r2SCAN+rVV10 run on (001)-oriented CaMnSb₂ surface in P4/nmm, outermost layer half a layer of Sb, subsurface Ca finished: electron work function = 4.8 eV
r2SCAN run on (001)-oriented Y₃SbO₇ surface in Cmcm, outermost layer Y₂O₃, subsurface 2 O, from the bulk band edges finished: E_vac − E_CBM = 0.9 eV
r2SCAN run on (100)-oriented Li₃Ba₂NbN₄ surface in C2/c, outermost layer Li, subsurface Ba finished: surface formation energy = 0.9 J/m2
r2SCAN run on WC-type TaN in P6̄m2, V_Ta-mediated In_Ta diffusion finished: migration barrier in the (0 0 1) plane = 4.06 eV, highest transition-state energy among solute hops = 1.73 eV, 3D migration energy Em (upper bound) = 4.19 eV
r2SCAN with HSE06 band edges run on Ga₃AlN₄ in P4̄3m, magnesium at the aluminum position (remark: further charges may be stable) finished: no. of unpaired e⁻ (charge 0) = 1, no. of unpaired e⁻ (charge -1) = 0.00
DD-RSH-CAM run on ScSbSe₃ in P2₁/m, selenium vacancy, Wyckoff position 2e at (0.4, 0.25, 0.16) (remark: further charges may be stable) finished: ε(2+/0) − Ev = 0.31 eV, Ec − ε(2+/0) = 0.93 eV
r2SCAN run on LaNiC₂ in Amm2, neutral nickel vacancy, Ni-rich regime finished: formation energy before geometry optimization = 2.10 eV, net magnetic moment change Δμ = 0.0 Bohr magnetons
r2SCAN run on (100)-oriented Bi₂Pd(SeO₃)₄ surface in P2₁/c, outermost layer O, subsurface BiO finished: energy of the lowest unoccupied surface state below the CBM = 0.10 eV, azimuthally averaged tensile surface stress = 0.1 N/m
r2SCAN run on α-quartz SiO₂ in P3₂21, silicon vacancy neighboring carbon at the silicon position (remark: C_Si–v_Si(-3) may not be converged; C_Si–v_Si(-4) may not be converged; C_Si–v_Si can rearrange into a lower defect) finished: ε(3-/4-) − Ev = 4.79 eV
r2SCAN with HSE06 band edges run on Y₄Ti₃GeO₁₄ in R3̄m, germanium on the titanium site, growth conditions most conducive to defect formation (remark: further charges may be stable; Its formation energy is below zero at every Fermi level, so either the crystal takes up this defect in bulk, or a competing phase that would limit it isn't listed) finished: formation energy (charge 0, Fermi level at VBM) = -0.13 eV
r2SCAN with HSE06 band edges run on RhSbAs in P21/c, C on As's site, in the growth that favours it most finished: formation energy (charge +1, Fermi level at VBM) = 3.60 eV, formation energy (charge 0, Fermi level at VBM) = 3.98 eV, formation energy (charge -1, Fermi level at VBM) = 4.00 eV
HSE06 run on MnFeSi2O6 in C2/c, (010) surface, ending in half a plane of Fe over 2 O, from the bulk band edges finished: VBM depth below vacuum = 6.2 eV
HSE06 run on (011̄2)-oriented Ba₂LaSbO₆ surface in R3̄, outermost layer O, subsurface 2 Ba, from the bulk band edges finished: VBM depth below vacuum = 5.0 eV
r2SCAN+rVV10 run on Mn₂VS₆ in C2/m finished: layer exfoliation energy = 20.4 meV/Å^2, per-atom exfoliation energy = 63 meV atom⁻¹, exfoliation energy relative to a lower-energy bulk stacking = 21.1 meV/Å^2, monolayer density of states at the Fermi level = 0.43 per eV per atom, monolayer work function = 6.01 eV
r2SCAN run on (010)-oriented BaSi₆ON₈ surface in Imm2, outermost layer 2 N, subsurface N, from the bulk band edges finished: E_vac − E_CBM = 1.4 eV
r2SCAN run on LiPbP₃O₉ in P1̄, neutral phosphorus vacancy, 2i site at (0.27, 0.84, 0.44), P-rich conditions finished: formation energy = 10.1 eV
HSE06 run on BaLu₂O₄ in Pnma, fluorine at the oxygen position, Wyckoff 4c, x = 0.39, y = 0.25, z = 0.52 finished: ε(+/0) − Ev = 4.69 eV, Ec − ε(+/0) = 0.03 eV
r2SCAN run on corundum (Al₂O₃), titanium at the aluminum position neighboring carbon at the aluminum position finished: metastable ε(2+/+) − Ev = 3.42 eV
HSE06 run on cubic In₂O₃, zinc at the indium position neighboring nitrogen at the oxygen position finished: M_tot (q = +4) = 0 Bohr magnetons, M_tot (q = +3) = 1 Bohr magnetons, M_tot (q = +2) = 2 Bohr magnetons, M_tot (q = +1) = 1 Bohr magnetons, M_tot (q = -1) = 1 Bohr magnetons
HSE06 run on CH₄LiN₃ in P2₁/c finished: calculated Eg (monolayer) = 4.22 eV
r2SCAN run on Zr₅Ge₁.₅Ga₁.₅ in P6₃/mcm, random-alloy phase finished: heat of mixing = -16.6 meV atom⁻¹, alloy interaction parameter = -0.177 eV per shared site, total spin moment per atom = 0.00 μB per atom, mass density = 6.91 g/cc, V/V_Vegard − 1 = -0.2 %
r2SCAN+rVV10 run on (100)-oriented C₁₁H₁₀Cl₂CuIN₂S₂ surface in P1̄, outermost layer H (out of CH), subsurface S (out of CS), C (out of CH), H (out of CH), H, C, S, C (out of CS), C, C (out of CH) and H, from the bulk band edges finished: E_vac − E_CBM = 2.2 eV
DD-RSH-CAM run on Sb₂O₃ in Pccn, native oxygen interstitial (remark: further charges may be stable) finished: ε(0/2-) − Ev = 2.16 eV, Ec − ε(0/2-) = 1.69 eV
r2SCAN with HSE06 band edges run on CaGeN₂ in I4̄2d, nitrogen vacancy (remark: The perfect crystal gains by a distortion that a defect or a carrier set off in another calculation, so it is probably unstable at 0 K, and these numbers are for the undistorted form) finished: ε(3+/2+) − Ev = 0.41 eV, Ec − ε(3+/2+) = 3.62 eV, ε(2+/+) − Ev = 0.44 eV, Ec − ε(2+/+) = 3.58 eV, ε(+/0) − Ev = 2.32 eV, Ec − ε(+/0) = 1.71 eV